Simulation summary

With PBE0+SOC, we obtain for BaPdS3 (#194) a calculated minimum vertical band gap of 1.715 eV.